When CdMgO5Zn3 (#1) (under uniaxial strain of +2.4% in the [010] direction, other dimensions fixed) is calculated with hybrid DFT (HSE06), the avg. NN distance r_NN is 2.014 Å, the shortest O nearest-neighbour distance is 1.979 Å and the maximum first-shell bond length around oxygen is 2.211 Å. We ran DFT (r2SCAN) on Al3Cd3Ir2Rh4 (#47) (using the Ir2Rh4Al3Ga3 cell parameters) and found that its density of states within about 0.4 eV of the Fermi energy is 0.291 states/eV per atom. When BaCaNbO6Ta (#216) is calculated with DFT (LDA), the E_form is -3.25 eV atom⁻¹. We ran DFT (PBEsol) on Co3FeMnNi2Pd (#2) and found that its magnetic moment is 1.47 μB/atom. We ran mBEEF on S2Se4TaTe2W3 (#156) (ordering with P3m1 symmetry, 4% of pairs unlike) and found that its density of states within about 0.4 eV of the Fermi energy is 0.240 states/eV per atom. We ran DFT (r2SCAN) on AlCSc2Y (#123) and found that its mean atomic volume is 20.0 Å³ per atom. When LaMnSi2Ti (#119) is calculated with DFT (r2SCAN) (remark: doubtful), the mean atomic volume is 19.2 Å³ per atom. We ran TM on Si7Sn9 (#156) (6 GPa) (remark: doubtful: the cell isn't fully relaxed) and found that its mean atomic volume is 25.1 Å³ per atom. We ran DFT (PBEsol) on Ir4MgTi2Zn (#139) and found that its mean atomic volume is 14.2 Å³ per atom. We ran rev-vdW-DF2 on NbSn2Te6 (#12) and found that its E_form is -0.19 eV atom⁻¹. When Cd5OTe4 (#119) (uniaxially strained by -2.4% along [001]) is calculated with DFT (PBEsol), the mean atomic volume is 29.1 Å³ per atom. We ran DFT (PBEsol) on Fe5Sn (P-3m1) (-3% biaxial strain in the (0001) plane) and found that its strain component in the direction normal to (0001) is 2.750 %. When BrHHfSe (#160) is calculated with GW (G0W0@HSE06), the computed band-gap energy is 3.24 eV. When Hg3S5Zn2 (#160) is calculated with DFT (PBEsol), the mean atomic volume is 22.9 Å³ per atom. We ran hybrid DFT (HSE06) on ClF6K (#166) ((11-20) plane strained biaxially by -0.8%) (remark: doubtful) and found that its reciprocal of the direction-averaged inverse hole effective mass is 4.421 m₀. When Se3Sr2 (#2) is calculated with r2SCANh, the mean atomic volume is 30.1 Å³ per atom. When C2HCl5 (#62) (under uniaxial strain of +2.4% in the [001] direction, other dimensions fixed) is calculated with HSE06+D3(BJ), the computed band-gap energy is 6.11 eV. We ran PET-OMat-S (machine-learned potential) on Br6TlV (#216) and found that its mean atomic volume is 35.3 Å³ per atom. We ran r2SCAN+rVV10 on C6H14O5 (#5) (4.5 GPa) and found that its computed smallest direct gap is 6.672 eV. We ran rev-vdW-DF2 on As4Ca2Ir3 (#99) (remark: doubtful) and found that its density of states within about 0.2 eV of the Fermi energy is 0.403 states/eV per atom. We ran DFT (r2SCAN) on Fe2NiW (#123) ((001) plane strained biaxially by +0.8%) and found that its average of the two in-plane principal stresses (tension taken as positive) is 2.474 GPa. When LaY4 (#166) is calculated with hybrid DFT (HSE06), the min. optical phonon freq. at Γ (imag. as negative) is 36.39 cm-1. When CaPbF6 (R-3) is calculated with DFT (r2SCAN), the m_e* is 0.67 m₀. We ran DFT (PBEsol) on CaIn2SnO6 (R-3) and found that its m_e* is 0.31 m₀.